Simulation summary

## monoclinic ZrO2 (P21/c), Cr on Zr's site, charge -1, spin 3/2, about C1 symmetry
DD-PBE0 on HSE06 geometries results
spin population summed over all Cr atoms: 2.88 electrons
spin population summed over all O atoms: 0.09 electrons
spin population summed over all Zr atoms: 0.03 electrons

## amorphous InGaZnO4 with 6.9 OH per nm², reaction OH* + MeOH → OMe* + H2O (surface group's replacement), 1.16 nm² cell
RPBE//r2SCAN+rVV10 results
remark: not checked against measurements; one patch of a glass that a learned potential made
binding energy of the reactant to the surface (negative if bound): -0.19 eV
net energy change from isolated reactants to isolated products: 0.27 eV
reaction energy from separated reactants to separated products at the most favorable site found: 0.16 eV
reaction energy from isolated reactants to adsorbed products (before desorption): 0.16 eV
desorption energy of the gaseous byproduct: 0.10 eV

## non-crystalline In–Ga–Zn oxide with [In]:[Ga]:[Zn] = 10:1:1, O atom (neighbours In at 2.12 Å (which has 5 O), In at 2.12 Å (4 O), In at 2.16 Å (5 O); 2.52 Å from the defect) at an O vacancy holding one H (charge +1; as H on metal; the missing O was bonded to 4 In; nearest metals In at 2.1 Å, In at 2.1 Å, In at 2.5 Å, In at 2.9 Å and Zn at 3.7 Å)
HSE06 on r2SCAN geometries results
remark: such values missed their lab check; a learned potential made the glass
C_Q(¹⁷O): 5.54 MHz
asymmetry η_Q of the quadrupole coupling tensor: 0.45

## Pt diffusion along the Σ11 (113)[1-10] symmetric tilt grain boundary in fcc Ir
DFT-PBEsol results
remark: the same calculation in r2SCAN missed its lab check
E_m of the substitutional Pt–Ir vacancy pair along [1-10]: 1.39 eV
E_m of the substitutional Pt–Ir vacancy pair along [33-2]: 2.58 eV

## hydroxylated wurtzite ZnO(10-10) with 3.0 terminal OH, 3.0 bridging OH and 3.0 H₂O per nm², surface O atom (bonded to H and Zn, and to Mg of the adsorbate; 0.1 Å above the adsorbate-free surface's top heavy atom) beside the adsorbed product of the step O-H* + MgCp2 → O-Mg(C5H5)* + CpH, adsorbate coverage of 0.75 per nm²
r2SCAN ΔSCF on r2SCAN+rVV10 geometries results
remark: its lab check passed, but had no case like this; the product may have lower forms
O 1s BE (vs. E_vac of the adsorbate-free surface, one-point calibration to experiment): 536.04 eV
O 1s core-level shift with respect to the substrate line: 1.08 eV
O 1s CLS in the initial-state approximation, relative to the substrate peak: -0.45 eV
final-state component of the O 1s CLS (referenced to the substrate line): 1.53 eV

## fluorinated monoclinic HfO2(001), with 7.6 bridging F per nm², then modified (O replaced by 2 F: 5.7 per nm²), recoil ejection of HfF from the surface, kick along the outward normal to the group HfF as a whole, which has 2 Hf-O and 5 Hf-F bonds to the surface and whose Hf lies 1.61 Å below the highest atom, 1.06 nm² cell at 0 K, one trajectory after a recoil of 7.658 eV, the departing fragment being the kicked atoms with any ligands that hung on them, less any that have broken away
r2SCAN molecular dynamics results
remark: may be off, as the trajectory didn't conserve energy well
force opposing the fragment's departure at 242.04 fs: 1.90 eV/Å
force opposing the fragment's departure at 308.03 fs: 0.57 eV/Å

## PF₃* on Si-precovered Ni-terminated δ-Ni₂Si(100) (cell axes ordered b < a < c, 15.3 Si per nm²), supercell area of 1.05 nm²
rev-vdW-DF2 results
intramolecular F–P bond length of the adsorbed species: 1.59 angstrom

## ordered Hf₀.₅Zr₀.₅O₂ (Pc, #7), sulfur on the oxygen site (SO), 2Hf+2Zr-coordinated O site (mean 2.19 Å), net spin polarization 1 μB in the +5 charge state and 0 μB in the +4 charge state, +4 state taken in its metastable configuration
hybrid DFT (HSE06) results
remark: it has rearranged away from the named sites; one charge is never the lowest (negative U); an unsure charge correction; one vibration describes it poorly; a lower structure may be missing; the host also self-traps holes; such barriers missed their lab check, and real ones can be far lower
classical thermal barrier for hole capture from the 1D configuration-coordinate model, starting charge state +4: 0.12 eV
Marcus hole-capture barrier, q = +4: 0.10 eV